Simulation summary

RPBE//rev-vdW-DF2 gives the Ir(acetylacetonate)(CO)2 adsorbate on the Ir(100) slab (acac: acetylacetonate) (remark: the same calculation in rev-vdW-DF2 missed its lab check on binding energies) an adsorption Gibbs free energy ΔG_ads(T, p) at T = 200 °C and p = 10 Pa, harmonic approximation of 0.42 eV, an adsorption Gibbs free energy ΔG_ads(T, p) at T = 300 °C and p = 10 Pa, harmonic approximation of 0.73 eV and an adsorption Gibbs free energy ΔG_ads(T, p) at T = 400 °C and p = 10 Pa, harmonic approximation of 1.04 eV. r²SCAN+rVV10//rev-vdW-DF2 predicts that adsorbed AlF(CH3CH(CH2)CH3)2 on the aluminum-terminated (10-11) surface of Ni2Al3 (remark: the same calculation in rev-vdW-DF2 missed its lab check on binding energies) has an adsorption Gibbs free energy ΔG_ads(T, p) at T = 200 °C and p = 10 Pa, harmonic approximation of -0.86 eV, an adsorption Gibbs free energy ΔG_ads(T, p) at T = 300 °C and p = 10 Pa, harmonic approximation of -0.56 eV and an adsorption Gibbs free energy ΔG_ads(T, p) at T = 400 °C and p = 10 Pa, harmonic approximation of -0.26 eV. optB88-vdW//rev-vdW-DF2 gives CH3Cl adsorbed on Hf/N-terminated HfN(100) (remark: the same calculation in rev-vdW-DF2 missed its lab check on binding energies) an adsorption Gibbs free energy ΔG_ads(T, p) at T = 200 °C and p = 10 Pa, harmonic approximation of 0.43 eV, an adsorption Gibbs free energy ΔG_ads(T, p) at T = 300 °C and p = 10 Pa, harmonic approximation of 0.64 eV and an adsorption Gibbs free energy ΔG_ads(T, p) at T = 400 °C and p = 10 Pa, harmonic approximation of 0.84 eV. optB88-vdW//rev-vdW-DF2 predicts that CH3CHNCH3 on η2-CuAl(001) with mixed Al/Cu termination (cell axes ordered b < c < a) (remark: the same calculation in rev-vdW-DF2 missed its lab check on binding energies) has an adsorption Gibbs free energy ΔG_ads(T, p) at T = 200 °C and p = 10 Pa, harmonic approximation of -0.55 eV, an adsorption Gibbs free energy ΔG_ads(T, p) at T = 300 °C and p = 10 Pa, harmonic approximation of -0.26 eV and an adsorption Gibbs free energy ΔG_ads(T, p) at T = 400 °C and p = 10 Pa, harmonic approximation of 0.02 eV. optB88-vdW//rev-vdW-DF2 gives Al(C2H5)2Cl adsorbate on RuAl(100), Al-terminated (remark: the same calculation in rev-vdW-DF2 missed its lab check on binding energies) an adsorption Gibbs free energy ΔG_ads(T, p) at T = 300 °C and p = 10 Pa, harmonic approximation of -0.25 eV and an adsorption Gibbs free energy ΔG_ads(T, p) at T = 400 °C and p = 10 Pa, harmonic approximation of 0.04 eV. optB88-vdW//rev-vdW-DF2 gives CH3CH2CH2N(CH3)CH3 adsorbed on Al/Cu-terminated θ-CuAl2(101) (remark: the same calculation in rev-vdW-DF2 missed its lab check on binding energies) an adsorption Gibbs free energy ΔG_ads(T, p) at T = 200 °C and p = 10 Pa, harmonic approximation of 0.12 eV, an adsorption Gibbs free energy ΔG_ads(T, p) at T = 300 °C and p = 10 Pa, harmonic approximation of 0.39 eV and an adsorption Gibbs free energy ΔG_ads(T, p) at T = 400 °C and p = 10 Pa, harmonic approximation of 0.65 eV. RPBE//rev-vdW-DF2 gives cyclo[CH(SiH3)CHCHCHCH] on NiSi(010) with mixed Ni–Si termination (cell axes ordered b < a < c) (remark: the same calculation in rev-vdW-DF2 missed its lab check on binding energies) an adsorption Gibbs free energy ΔG_ads(T, p) at T = 200 °C and p = 10 Pa, harmonic approximation of 0.51 eV, an adsorption Gibbs free energy ΔG_ads(T, p) at T = 300 °C and p = 10 Pa, harmonic approximation of 0.83 eV and an adsorption Gibbs free energy ΔG_ads(T, p) at T = 400 °C and p = 10 Pa, harmonic approximation of 1.16 eV. optB88-vdW//rev-vdW-DF2 predicts that SiF3I/ZrSi2(021) (c < a < b setting, Si-terminated) (remark: the same calculation in rev-vdW-DF2 missed its lab check on binding energies) has an adsorption Gibbs free energy ΔG_ads(T, p) at T = 200 °C and p = 10 Pa, harmonic approximation of 0.75 eV, an adsorption Gibbs free energy ΔG_ads(T, p) at T = 300 °C and p = 10 Pa, harmonic approximation of 0.98 eV and an adsorption Gibbs free energy ΔG_ads(T, p) at T = 400 °C and p = 10 Pa, harmonic approximation of 1.22 eV. rev-vdW-DF2 gives CH3CH(CH3)NH2 on Co/Si-terminated CoSi2(110) (remark: this method missed its lab check on binding energies) an adsorption Gibbs free energy ΔG_ads(T, p) at T = 200 °C and p = 10 Pa, harmonic approximation of 0.03 eV, an adsorption Gibbs free energy ΔG_ads(T, p) at T = 300 °C and p = 10 Pa, harmonic approximation of 0.29 eV and an adsorption Gibbs free energy ΔG_ads(T, p) at T = 400 °C and p = 10 Pa, harmonic approximation of 0.54 eV. rev-vdW-DF2 gives MeCpH/Rh(100) (MeCpH: 1-methylcyclopentadiene) (remark: this method missed its lab check on binding energies) an adsorption Gibbs free energy ΔG_ads(T, p) at T = 200 °C and p = 10 Pa, harmonic approximation of -1.28 eV, an adsorption Gibbs free energy ΔG_ads(T, p) at T = 300 °C and p = 10 Pa, harmonic approximation of -0.99 eV and an adsorption Gibbs free energy ΔG_ads(T, p) at T = 400 °C and p = 10 Pa, harmonic approximation of -0.71 eV. optB88-vdW//rev-vdW-DF2 predicts that Ru(chd)(CO)3 adsorbed on Ru(10-15) (chd: 1,3-cyclohexadiene) (remark: the same calculation in rev-vdW-DF2 missed its lab check on binding energies; some starts fell apart, so it may be short-lived) has an adsorption Gibbs free energy ΔG_ads(T, p) at T = 200 °C and p = 10 Pa, harmonic approximation of -2.82 eV, an adsorption Gibbs free energy ΔG_ads(T, p) at T = 300 °C and p = 10 Pa, harmonic approximation of -2.50 eV and an adsorption Gibbs free energy ΔG_ads(T, p) at T = 400 °C and p = 10 Pa, harmonic approximation of -2.18 eV. optB88-vdW//rev-vdW-DF2 gives CO2* on Al-terminated D0₂₃ (tI16) ZrAl3(110) (remark: the same calculation in rev-vdW-DF2 missed its lab check on binding energies) an adsorption Gibbs free energy ΔG_ads(T, p) at T = 200 °C and p = 10 Pa, harmonic approximation of 0.09 eV, an adsorption Gibbs free energy ΔG_ads(T, p) at T = 300 °C and p = 10 Pa, harmonic approximation of 0.34 eV and an adsorption Gibbs free energy ΔG_ads(T, p) at T = 400 °C and p = 10 Pa, harmonic approximation of 0.58 eV. rev-vdW-DF2 gives CH2CNH adsorbate on NiAl(100), Al-terminated (remark: this method missed its lab check on binding energies) an adsorption Gibbs free energy ΔG_ads(T, p) at T = 200 °C and p = 10 Pa, harmonic approximation of -1.97 eV, an adsorption Gibbs free energy ΔG_ads(T, p) at T = 300 °C and p = 10 Pa, harmonic approximation of -1.69 eV and an adsorption Gibbs free energy ΔG_ads(T, p) at T = 400 °C and p = 10 Pa, harmonic approximation of -1.40 eV. optB88-vdW//rev-vdW-DF2 predicts that Ti(C6H6)2 adsorbed on Si/Ti-terminated C54-TiSi2(131) (axes a < b < c) (remark: the same calculation in rev-vdW-DF2 missed its lab check on binding energies) has an adsorption Gibbs free energy ΔG_ads(T, p) at T = 200 °C and p = 10 Pa, harmonic approximation of -0.21 eV, an adsorption Gibbs free energy ΔG_ads(T, p) at T = 300 °C and p = 10 Pa, harmonic approximation of 0.05 eV and an adsorption Gibbs free energy ΔG_ads(T, p) at T = 400 °C and p = 10 Pa, harmonic approximation of 0.30 eV. r²SCAN+rVV10//rev-vdW-DF2 gives MoH2Cp2 adsorbed on Mo/Si-terminated tetragonal MoSi2(110) (remark: the same calculation in rev-vdW-DF2 missed its lab check on binding energies) an adsorption Gibbs free energy ΔG_ads(T, p) at T = 200 °C and p = 10 Pa, harmonic approximation of -1.57 eV, an adsorption Gibbs free energy ΔG_ads(T, p) at T = 300 °C and p = 10 Pa, harmonic approximation of -1.30 eV and an adsorption Gibbs free energy ΔG_ads(T, p) at T = 400 °C and p = 10 Pa, harmonic approximation of -1.03 eV. r²SCAN+rVV10//rev-vdW-DF2 gives HCHO on Si/Ti-terminated Ti5Si3(0001) (remark: the same calculation in rev-vdW-DF2 missed its lab check on binding energies; run without spin, with rev-vdW-DF2's change with spin added; the program warned about an electronic state) an adsorption Gibbs free energy ΔG_ads(T, p) at T = 200 °C and p = 10 Pa, harmonic approximation of -2.08 eV, an adsorption Gibbs free energy ΔG_ads(T, p) at T = 300 °C and p = 10 Pa, harmonic approximation of -1.82 eV and an adsorption Gibbs free energy ΔG_ads(T, p) at T = 400 °C and p = 10 Pa, harmonic approximation of -1.56 eV. optB88-vdW//rev-vdW-DF2 gives MoOI3 adsorbed on Si-terminated Mo5Si3(110) (remark: the same calculation in rev-vdW-DF2 missed its lab check on binding energies) an adsorption Gibbs free energy ΔG_ads(T, p) at T = 200 °C and p = 10 Pa, harmonic approximation of -2.34 eV, an adsorption Gibbs free energy ΔG_ads(T, p) at T = 300 °C and p = 10 Pa, harmonic approximation of -2.01 eV and an adsorption Gibbs free energy ΔG_ads(T, p) at T = 400 °C and p = 10 Pa, harmonic approximation of -1.69 eV. optB88-vdW//rev-vdW-DF2 gives Al(Me-amd)Cl2/CoAl(110) (Al/Co termination) (Me-amd: N,N'-dimethylacetamidinate) (remark: the same calculation in rev-vdW-DF2 missed its lab check on binding energies) an adsorption Gibbs free energy ΔG_ads(T, p) at T = 300 °C and p = 10 Pa, harmonic approximation of -0.08 eV and an adsorption Gibbs free energy ΔG_ads(T, p) at T = 400 °C and p = 10 Pa, harmonic approximation of 0.25 eV.